{"compound": "Mo2Al2C", "space_group": "P6_3/mmc", "method": "r2SCAN+rVV10+SOC", "density of states N(E) averaged over approximately E_F ± 0.2 eV [states/eV per atom]": 0.346}
{"compound": "Ca2RhAgN", "space_group": "P4/mmm", "method": "DFT-r2SCAN", "phonon contribution to the basal-plane electrical resistivity at 300 K [micro-ohm cm]": 27.77, "phonon-limited resistivity along the c axis at 300 K [micro-ohm cm]": 3.408, "λ_ep": 0.173, "electronic mean free path at T = 300 K [nm]": 17.92}
{"compound": "SrZnW2O8", "space_group": "I-4", "method": "DD-r2SCANH", "computed minimum direct band gap [eV]": 5.340}
{"compound": "RbInO2", "space_group": "R-3m", "method": "r2SCAN+rVV10", "computed energy gap [eV]": 2.77}
{"compound": "HfTeSe2S2", "space_group": "P-1", "method": "PET-MAD-S 1.6+D3(BJ) (machine-learned potential)", "remark": "without LO-TO splitting", "highest optical phonon frequency at Γ [1/cm]": 298}
{"compound": "epsilon-Ni3N", "system": "(10-10) in-plane biaxial strain of +2.4%", "method": "DFT-r2SCAN", "remark": "without LO-TO splitting", "highest optical phonon frequency at Γ [1/cm]": 622}
{"compound": "Sr2PdPtGe6", "space_group": "Amm2", "method": "SevenNet-l3i5 (machine-learned potential)", "compression modulus [GPa]": 69}
{"compound": "K3H2F", "space_group": "I4/mmm", "method": "DFT-PBEsol", "enthalpy of formation [eV/atom]": -1.05}